Simulation summary

## NbO(PO4) (P4/nmm), temperature: 600
Boltzmann equation in PBEsol results
mean lattice thermal conductivity at 600 K by the Boltzmann equation in PBEsol: 5.82 W/(m K)
lattice thermal conductivity in its worst direction at 600 K by the Boltzmann equation in PBEsol: 5.02 W/(m K)
ratio of the best direction's lattice thermal conductivity to the worst's at 600 K by the Boltzmann equation in PBEsol: 1.24
mean width of the phonons, as a share of their frequency, at 600 K by the Boltzmann equation in PBEsol: 3.2 %
share of the lattice thermal conductivity that is tunnelling between modes at 600 K by the Boltzmann equation in PBEsol: 8 %